PBEsol run on Si(001)-2×1 with all other surface sites capped by H, band of the Si-H stretch of SiH bonded to Ge and two Si (one mode per cell) at the reacting site after the step Cl* + H* → HCl(g) (with one atom from each of two neighbouring top atoms that aren't dimerised (SiH-Cl and GeH-H); each site atom also has an outer H), cell area 2.4 nm² (remark: not checked against measurements; the product may have lower forms) finished: surface-normal component of the infrared intensity per cell = 14 km/mol
r2SCAN+rVV10 run on amorphous Al2O3 with 7.2 × 10¹⁴ F atoms/cm², band of the antisymmetric Al-F stretch of F bonded to two Al (mixed with the motion of the slab's own bonds; one mode per cell), cell area 1.1 nm² (remark: not checked against measurements; one small patch, and a learned potential made the glass; less sure, as it couples to atoms that were held) finished: surface-normal component of the infrared intensity per cell = 0.9 km/mol
r2SCAN+rVV10 run on amorphous SiO2 with 4.1 OH per nm², band of the antisymmetric C-H stretch of CH3 bonded to N (mixed with the antisymmetric C-H stretch of CH3 bonded to Si; the higher in wavenumber of 2 such; 2 modes per cell) at the reacting site after the step O-H* + SiMe3(NMe2) → O-SiMe2(NMe2)* + CH4, 1.5 nm² cell (remark: not checked against measurements; one small patch, and a learned potential made the glass; noisy force constants; the product may have lower forms) finished: surface-normal component of the infrared intensity per cell = 5.5 km/mol
rev-vdW-DF2 run on (0001)-oriented β-Si3N4 with 6.0 NH2 and 6.0 NH surface species per nm², band of the N-N stretch of NH2 bonded to N (mixed with the skeletal bend at Mo bonded to four F and two N; one mode per cell) at the reacting site after the step N-MoF5* + N2H4 → N-MoF4(NHNH2)* + HF (earlier: MoF6 binds at N-H and loses F as HF; one surface proton had also moved), cell area 1.5 nm² (remark: not checked against measurements; the product may have lower forms) finished: surface-normal component of the infrared intensity per cell = 0.1 km/mol
r2SCAN+rVV10 run on hydroxylated (0001) face of wurtzite-phase ZnO with bridging OH at an areal density of 5.6 nm⁻², band of the bend of OH bonded to three Zn (the lower in wavenumber of 2 such; one mode per cell) at the reacting site before the step O-H* + MoO2Cl2 → O-MoO2Cl* + HCl, cell area 1.1 nm² (remark: not checked against measurements; the slab has an unscreened polarization field; less sure, as it couples to atoms that were held) finished: surface-normal component of the infrared intensity per cell = 0.0 km/mol
r2SCAN+rVV10 run on AlN(10-10), with one NH2 on each top Al and one H on each top N, band of the wag of NH2 bonded to Al and Mo (mixed with the twist of NH2 bonded to Al and Mo; one mode per cell) at the reacting site after the step N-H* + MoO2Cl2 → N-MoO2Cl* + HCl, 0.9 nm² cell (remark: not checked against measurements; the product may have lower forms) finished: surface-normal component of the infrared intensity per cell = 6.3 km/mol
rev-vdW-DF2 run on hydroxylated (001) surface of monoclinic HfO2 with 7.6 bridging OH groups per nm², band of the bend of OH bonded to two Hf (the 3rd highest in wavenumber of 3 such; 2 modes per cell) at the reacting site after the step O-H* + SiMe3(NMe2) → O-SiMe3* + HNMe2, cell area 1.1 nm² (remark: not checked against measurements; the product may have lower forms) finished: surface-normal component of the infrared intensity per cell = 7.5 km/mol
rev-vdW-DF2 run on (111)-oriented diamond with hydrogen termination (one H per topmost C), band of the symmetric Mo-O stretch of O bonded to Mo (one mode per cell) at the reacting site after the step C-H* + MoO2Cl2 → C-MoO2Cl* + HCl, cell area 0.9 nm² (remark: not checked against measurements; the product may have lower forms) finished: surface-normal component of the infrared intensity per cell = 15 km/mol
rev-vdW-DF2 run on otherwise H-covered Ge(110), band of the symmetric Si-Cl stretch of Cl bonded to Si (one mode per cell) at the reacting site after the step SiH2Cl2(g) → SiHCl2* + H* (at two bonded surface atoms (bare Ge and bare Ge)), 1.4 nm² cell (remark: not checked against measurements; the product may have lower forms) finished: surface-normal component of the infrared intensity per cell = 36 km/mol
r2SCAN+rVV10 run on H-covered 3C-SiC(001)-2×1, band of the Si-H stretch of SiH bonded to two C and Si (2 modes per cell) at the reacting site before the step CH3(g) + H* → CH4(g) (at a surface Si atom), cell area 1.5 nm² (remark: not checked against measurements) finished: surface-normal component of the infrared intensity per cell = 25 km/mol
r2SCAN+rVV10 run on bare Ru(0001) surface, band of the Ru-O stretch of O bonded to Mo and Ru (mixed with the skeletal bend at Mo bonded to Cl, two O and three Ru; Mo-Cl stretch of Cl bonded to Mo; the higher in wavenumber of 2 such; one mode per cell) at the reacting site after the step MoO2Cl2 → MoO2Cl* + Cl*, cell area 1.0 nm² (remark: not checked against measurements; the product may have lower forms) finished: surface-normal component of the infrared intensity per cell = 22 km/mol
PBEsol run on OH-covered β-Ga2O3(010) with 5.8 terminal OH nm⁻² and 5.8 bridging OH nm⁻², band of the bend of OH bonded to two Ga (the highest in wavenumber of 6 such; 2 modes per cell), cell area 1.4 nm² (remark: not checked against measurements; rough, from few k-points) finished: total in-plane IR intensity per cell (both components added) = 680 km/mol
PBEsol run on Si2N2O (amorphous surface, NH2: 1.7 nm⁻², OH: 3.4 nm⁻², NH: 3.4 nm⁻²), band of the N-H stretch of hydrogen-bonded NH bonded to two Si (mixed with the O-H stretch of hydrogen-bonded OH bonded to Si; the higher in wavenumber of 2 such; one mode per cell), cell area 1.2 nm² (remark: not checked against measurements; one small patch, and a learned potential made the glass; rough, from few k-points) finished: total in-plane IR intensity per cell (both components added) = 130 km/mol